AlMg (space group Pm-3m); MACE-MPA-0 (machine-learned potential); enthalpy of formation: 0.06 eV per atom
BiGa2N3 (space group P3m1); PET-OMat-S (machine-learned potential); enthalpy of formation: 0.07 eV per atom
PdCoB (space group Fmmm); revPBE (remark: doubtful: it includes the strain energy of another functional's geometry); enthalpy of formation: 0.01 eV per atom
ordered Ti0.8Zr0.2N (space group R-3m); PET-OMat-S (machine-learned potential); enthalpy of formation: -1.76 eV per atom